Simulation summary

Formula	Symmetry	System	Functional	Result
Ga2Te5	I4/m	temperature: 600, carriers: holes, doping: 19	r²SCAN	ratio of POP to total scattering rate for holes in the pristine crystal at T = 600 K 87 %; Fröhlich scattering rate for holes in the pristine material at 600 K 132.8 per ps; hole conductivity σ_p from AMSET (10¹⁹ holes/cm³, 600 K) 30 S/cm; hole deformation potential 1.8 eV; electronic relative permittivity ε_el provided to AMSET 13.1
BaCuScS₃	Cmcm	-	AMSET without the carriers' screening of phonons (r²SCAN's bands fitted to HSE06's, with spin-orbit coupling)	ratio of POP to total scattering rate for holes in the pristine crystal at T = 600 K 99 %; p-type power factor anisotropy at 600 K (AMSET, best-axis peak over worst-axis value at the same doping) 4.0; maximum p-type power factor along the best axis at 600 K from AMSET 7.7 μW/(cm K²); hole conductivity σ_p from AMSET (10¹⁹ holes/cm³, 600 K) 10 S/cm; AMSET-calculated mobility at 600 K for a hole concentration of 10¹⁹ cm⁻³ 6 cm²/(V s)